DFT results

| Compound | Space group | Case | Method | Remark | Result |
|---|---|---|---|---|---|
| HF/hydroxylated Y2O3(111) (bixbyite, 2.1 HF per nm² adsorbed on a surface with 3.1 bridging OH per nm²) | - | 1.94 nm^2 surface supercell | r2SCAN+rVV10 | - | E_VBM − E_vac for the upper half of the slab -4.94 eV; conduction band minimum of the slab's upper half relative to vacuum -0.93 eV |
| a free-standing (101) film of 6 cation layers cut from tetragonal (P42/nmc) HfO2 | - | indexed on a 3.6 × 3.6 × 5.2 Å cell, 1×2 cell, bare, doped with 2 Al for Hf and 1 O vacancy per 89 Å² cell, dopants in the outermost cation layer | one-shot HSE06 on r2SCAN+rVV10 orbitals and geometries | not checked against measurements; the k-mesh can miss a band edge | ionisation energy at the face closer to the dopants 7.74 eV; ionization energy at the surface far from the dopants 7.88 eV; χ (dopant-side surface) 2.09 eV; electron affinity (EA) at the face farther from the dopants 2.23 eV; computed Eg (counting any surface states) 5.65 eV |
| (40-43) twin interface in WC-type MoP | - | - | r2SCAN + Landauer transport | this method missed its lab check on pure metals' clean boundaries | resistance–area product (RA) 2.11 fΩ m²; mean electron reflection probability 58.3 %; G/A (Landauer) 0.2759 ×10¹⁵ S/m² |
| rock salt-type GaN:Mg,Zr (12.5% Mg, 12.5% Zr, relative to all cations) | - | unstressed, disorder represented by a single Ga36Mg6Zr6N48 quasirandom cell | r²SCAN | not checked against measurements | a-axis length 4.298 angstrom |
| bixbyite In2O3 | Ia-3 | N on O's site, charge 0, spin 1/2, about C1 symmetry, nucleus: O with 4 In at 2.15 to 2.25 Å, 2.89 Å from the atom with the most spin | HSE | - | spin-up minus spin-down p occupation in the atom's PAW sphere 0.030 electrons |
| dissociation step *CH3OH → *CH3 + *OH on Br/Mo(110) with 6.2 Br atoms per nm² already on the surface | - | cell cross-section 1.12 nm^2 | RPBE//rev-vdW-DF2 | not checked against measurements | reaction energy with each species adsorbed separately -1.08 eV |
| amorphous indium gallium zinc oxide with an atomic ratio of In:Ga:Zn = 4:1:1 | - | In atom (neighbours O at 2.05, 2.09 and 2.14 Å; nearest metal Zn at 3.14 Å; 1.86 Å from the defect) with the most spin in its sphere at an O vacancy holding one H (charge 0; as H on metal; the missing O was bonded to 1 In and 2 Ga; nearest metals In at 1.9 Å, Zn at 2.0 Å, In at 2.4 Å, In at 2.5 Å and Ga at 3.4 Å) | HSE06 on r2SCAN geometries | a learned potential made the glass; the structure isn't a minimum in HSE06; this form is never the stable one in HSE06 | Ns↑ − Ns↓ in the atom's PAW sphere 0.133 electrons; on-site p spin magnetisation within the PAW radius 0.094 electrons; d contribution to the atomic spin moment inside the PAW sphere 0.001 electrons |
| InGaZnO4 in a low-density amorphous state at 4.75 g/cm³ | - | O atom (bonded to 2 In and 1 Zn; 2.39 Å from the defect) at interstitial H (charge -1; as a hydroxyl; nearest metals Zn at 2.4 Å, In at 2.7 Å, In at 2.8 Å, Zn at 2.9 Å and In at 2.9 Å) | r²SCAN | not checked against measurements; a learned potential made the glass; metals trap two of the electrons, and in HSE06 such forms are almost never as stable as charge +1; includes a lasting rearrangement of the glass; without the cell's charged background, about 0.2 eV higher per unit of positive charge; with the core hole its sign may differ | initial-state oxygen 1s core-electron binding energy minus its mean value in the film without defects -0.10 eV; initial-state contribution to the O 1s binding energy shift, referenced to the same atom with no defect present 0.08 eV |
| reaction SiH3OCH(CH2N(CH3)2)(CH3)* → dmap* + SiH3* on Ni/Si-terminated NiSi(010) (axes b < a < c) | - | dmap: 1-dimethylamino-2-propoxide | harmonic transition-state theory on rev-vdW-DF2 | this method missed its lab check on barriers; a pose with a barely broken bond is lower; the saddle has no imaginary mode on a rigid slab; the barrier may be too low, as DFT didn't follow the whole path; it probably has a faster way to split | log₁₀(k_−1/s⁻¹), reverse step, per site with θ = 1 for each reacting adsorbate, T = 300 °C 5.3 |
| amorphous In-Ga-Zn oxide (In:Ga:Zn = 3:1:1) | - | O atom (bonded to 3 In and 1 Zn; 3.23 Å from the defect) at an O vacancy holding two H (charge 0; as two H on metals; the missing O was bonded to 3 In and 1 Ga; nearest metals Ga at 1.8 Å, In at 2.3 Å, In at 2.7 Å, In at 2.7 Å and In at 3.4 Å) | r²SCAN | not checked against measurements; a learned potential made the glass; with the core hole its sign may differ | initial-state oxygen 1s core-electron binding energy minus its mean value in the film without defects -0.25 eV; initial-state contribution to the O 1s binding energy shift, referenced to the same atom with no defect present 0.06 eV |
| gas-phase dissociation GeMe3(SiMe3) → GeMe2(SiMe3) + CH3 | - | - | B2GP-PLYP-D3(BJ)//ωB97X-D3(BJ) | not checked against measurements | D_0 3.23 eV |
| gas-phase reaction HfCl4(PH3) → HfCl4 + PH3 | - | - | a collision-limit estimate on PBE0-D3(BJ) | not checked against measurements | log10 of an upper bound on the high-pressure rate constant in s⁻¹ at 200 °C 11.9; log10 of an upper bound on the high-pressure rate constant in s⁻¹ at 300 °C 12.8 |
| β-trisilicon tetranitride | - | Al_Si–O_i pair, charge 0, spin 1/2, about C1 symmetry, nucleus: Si with 4 N at 1.70 to 1.78 Å, 2.43 Å from the atom with the most spin | PBEsol on HSE06 geometries | - | Voronoi atomic spin population ρ 0.002 electrons |
| polar orthorhombic (Pca21) HfO2 with Ca on 6.25% of the cation sites and Mo on 6.25% of the cation sites | - | cell relaxed to zero stress, single Hf28Ca2Mo2O64 SQS, all units switched together through Pbcm, oxygen penetrating the cation planes | r²SCAN | not checked against measurements | energy barrier to polarisation reversal, ΔEb 157.6 meV per formula unit; ΔE between final and initial polarization states, E_final − E_initial, with dopants kept on their original sites 3.0 meV per formula unit; half of the polarisation reversal 2P_s along the c-axis 69.9 μC/cm² |
| baddeleyite-type hafnium dioxide | - | P_O center, q = -1, 3-fold coordinated O site, host O–Hf bond lengths 2.04–2.14 Å | r²SCAN | such values missed their lab check | initial-state chemical shift of the oxygen 1s binding energy for one atom 2.7 Å from the centre of the defect, referenced to the perfect lattice -0.44 eV; initial-state O 1s core-level binding-energy shift relative to the perfect crystal (single atom 2.8 Å from the defect center, lower value of the 2 inequivalent sites at that distance) -0.40 eV; initial-state O 1s core-level binding energy shift relative to the pristine crystal, averaged over 2 atoms at 2.8 Å from the defect center (higher value of 2 inequivalent site types at that distance) -0.30 eV; initial-state O 1s core-level binding-energy shift relative to the perfect crystal (single atom 2.9 Å from the defect center, lower value of the 2 inequivalent sites at that distance) -0.38 eV; O 1s BE(defective) − BE(pristine), initial state only, single atom, higher-valued of 2 kinds of site at 2.9 Å from the defect centre -0.30 eV; initial-state chemical shift of the oxygen 1s binding energy for one atom 3.0 Å from the centre of the defect, referenced to the perfect lattice -0.14 eV |
| methyl-functionalized amorphous SiO2 (model of SiOCH) with 2.8 Si-CH3/nm² and 1.4 OH/nm² | - | hexamethyldisilazane adsorbed, simulation cell cross-section 1.45 nm² | r2SCAN+rVV10 | one patch of a glass that a learned potential made; the slab may have a lower form | shortest N–H distance between the molecule and the surface (N in the molecule, H in the surface) 1.75 angstrom; Bader charge of the adsorbate 0.07 e |
| amorphous indium-gallium oxide (1:2 In:Ga) | - | O atom (bonded to 1 In and 2 Ga; 3.44 Å from the defect) at interstitial H (charge -1; as a hydroxyl; nearest metals Ga at 2.4 Å, In at 2.5 Å, In at 2.8 Å, Ga at 2.9 Å and Ga at 3.0 Å) | HSE06 on r2SCAN geometries | such values missed their lab check; a learned potential made the glass; it may ionize in a larger cell; metals trap two of the electrons, and in HSE06 such forms are almost never as stable as charge +1 | ¹⁷O quadrupolar coupling constant C_Q 5.14 MHz |
| a free-standing (111) film of 8 cation layers cut from polar orthorhombic (Pca21) Hf0.5Zr0.5O2 | - | polar axis c, Hf and Zr in alternate planes, bare | LDA on r2SCAN+rVV10 geometries | not checked against measurements; includes the effect of the field from its faces' net charge | slab energy in excess of the bulk crystal divided by the total area of both surfaces 1.684 J/m²; excess energy over the monoclinic bulk crystal (space group P21/c) 341.5 meV per cation |
| hydrogenated a-SiCN containing 39 atom % H (Si36N22C28H54 supercell) | - | reaction Si-CH3 + H2 → Si-H + CH4 of one molecule with one Si-CH3 bond, 1.87 Å bond selected for a low-energy activated complex, first shell of 2 N and 2 C for the attacked Si, 3 H and 1 Si for the leaving C, Si–C–neighbor angles 109°, 110°, 114° | r2SCAN+rVV10 | this method missed its lab check on reaction energies; the glass is a bond-switching model | final-state energy relative to the free reactant molecule and pristine glass (by-product in the gas phase, negative if exoergic) -0.29 eV |
| clean (0001) surface of ruthenium | - | reaction AlEt3 → AlEt2* + Et* (AlEt3 = triethylaluminium) at a full inhibitor layer of (dimethylamino)trimethylsilane (bound by SiMe3(NMe2) → SiC5H14N* + ½ H2; 1.9 per nm²), less one molecule per cell,, simulation cell cross-section 1.57 nm² | r2SCAN+rVV10 | not checked against measurements; other bonds change too | ΔEr for forming the adsorbed products from the non-interacting reactants -2.75 eV |
| OH-terminated α-Al2O3(0001) with a bridging-OH coverage of 15.3 per nm² | - | reaction O-H* + Si(OEt)4 → O-Si(OEt)3* + EtOH (first ligand exchange), periodic surface cell, 1.37 nm² | ωB97M-V//r2SCAN+rVV10 | r2SCAN+rVV10 missed its lab check on barriers; a lower path may exist; the saddle covers only part of the step | ΔE‡ (from the adsorbed state) 0.89 eV; TS energy vs. separated reactants -0.25 eV; reverse barrier from the adsorbed products 1.37 eV; overall energy barrier including desorption (largest rise from any state to a later one) 0.89 eV |
| CH2CH2CHCHCH ring adsorbed on N/Ti-terminated TiN(100) | - | - | rev-vdW-DF2 | this method missed its lab check | formation energy with CH4(g) and H2(g) as reference states 4.65 eV |
| eighth transition state in the aqueous cleavage of the Si-N bond of Si(NH2)2F-NHSiH3 (a cluster model of silicon nitride) by water (helped by H2SO4) | - | 3 further explicit waters, etchant at 1 mol/L, its parts already together, associative path; at this point: H transfer | ωB97M-V/SMD//B3LYP-D4 | - | Wiberg bond order between the central Si and the leaving N 0.47; IAO atomic charge at the Si centre 1.81 e; IAO charge on the leaving N -0.94 e |
| 1L-In2S3 (α-In2Se3 type) | - | at -1% biaxial strain, in a form that is polar, but stacked as AbBaC, on the polar form's lattice | GGA-PBEsol | not checked against measurements | energy relative to the polar phase 7.53 meV per 5-atom cell |